Computed values

At the DFT-r2SCAN level, Au2Pt4MnMgN2 in I4/mmm (remark: not the ground state) shows a density of 15.01 g/cm^3, a mean distance to the closest neighbouring atom of 2.205 Å, a lattice parameter a of 5.942 Å, a length of lattice vector c of 8.028 Å and an average distance from the Pt site to its 2 nearest neighbors of 2.103 Å.

At the DFT-r2SCAN level, LaSr4 intermetallic in R-3m shows a density of 3.227 g/cm^3, a mean distance to the closest neighbouring atom of 3.963 Å, a lattice parameter a of 6.593 Å, a length of lattice vector c of 20.07 Å and an average distance from the La site to its 8 nearest neighbors of 4.005 Å.

According to DFT-r2SCAN, Ti2Au intermetallic in I4/mcm has a density of 9.212 g/cm^3, a mean distance to the closest neighbouring atom of 2.659 Å, a lattice parameter a of 6.368 Å, a length of lattice vector c of 5.205 Å and an average distance from the Ti site to its 15 nearest neighbors of 3.111 Å.

According to DFT-r2SCAN, LiAl3 intermetallic in Cmmm has a density of 2.263 g/cm^3, a mean distance to the closest neighbouring atom of 2.785 Å, a lattice parameter a of 5.571 Å, a b-axis length of 8.122 Å, a length of lattice vector c of 2.850 Å and an average distance from the Li site to its 12 nearest neighbors of 2.836 Å.

According to DFT-r2SCAN, zinc-blende ZnO ((110) in-plane biaxial strain of +1.6%) has a density of 5.600 g/cm^3, a mean distance to the closest neighbouring atom of 1.986 Å, a minimum distance from Zn to its nearest neighbors of 1.986 Å, a maximum distance from Zn to its first-shell neighbors of 1.989 Å and an εzz (z normal to the (110) plane) of -1.622 %. In the lab, unstrained ZnO (P63mc) shows a density of 5.61 g/cm³ (theoretical density).

At the DFT-r2SCAN level, TaIrGe (tantalum iridium germanide) in F-43m ((110) in-plane biaxial strain of +1.6%) shows a density of 13.56 g/cm^3, a mean distance to the closest neighbouring atom of 2.593 Å, a minimum distance from Ta to its nearest neighbors of 2.593 Å, a maximum distance from Ta to its first-shell neighbors of 2.623 Å and an εzz (z normal to the (110) plane) of -1.442 %.

At the DFT-r2SCAN level, HfMo3C4 in Cmmm shows a density of 9.887 g/cm^3, a mean distance to the closest neighbouring atom of 2.192 Å, a lattice parameter a of 6.249 Å, a b-axis length of 8.834 Å, a length of lattice vector c of 3.130 Å and an average distance from the Mo site to its 6 nearest neighbors of 2.200 Å.

According to DFT-PBEsol, FeSn4 intermetallic in I4/mmm has a density of 7.843 g/cm^3, a mean distance to the closest neighbouring atom of 2.648 Å, a lattice parameter a of 4.340 Å, a length of lattice vector c of 11.93 Å and an average distance from the Fe site to its 8 nearest neighbors of 2.648 Å.

According to DFT-r2SCAN, TaW3Ni2 intermetallic in Fmm2 has a density of 16.40 g/cm^3, a mean distance to the closest neighbouring atom of 2.492 Å, a lattice parameter a of 4.731 Å, a b-axis length of 8.484 Å, a length of lattice vector c of 8.577 Å and a mean nearest-neighbour (NN) distance of tungsten for a coordination number of 15 of 2.909 Å.

At the r2SCAN+D3(BJ) level, Hf2TeSe in Imma shows a density of 10.12 g/cm^3, a mean distance to the closest neighbouring atom of 2.782 Å, a lattice parameter a of 5.078 Å, a b-axis length of 5.122 Å, a length of lattice vector c of 14.21 Å and a mean nearest-neighbour (NN) distance of tellurium for a coordination number of 5 of 2.961 Å.

According to DFT-PBEsol, SrCaPd2Au8 intermetallic in Imm2 has a density of 13.35 g/cm^3, a mean distance to the closest neighbouring atom of 2.813 Å, a lattice parameter a of 5.502 Å, a b-axis length of 9.060 Å, a length of lattice vector c of 9.559 Å and a mean nearest-neighbour (NN) distance of strontium for a coordination number of 18 of 3.449 Å.

According to DFT-r2SCAN, Cd6PbTe7 (cadmium lead telluride) in R3m has a density of 5.717 g/cm^3, a mean distance to the closest neighbouring atom of 2.859 Å, a lattice parameter a of 4.650 Å, a length of lattice vector c of 82.58 Å and an average distance from the Pb site to its 4 nearest neighbors of 3.144 Å.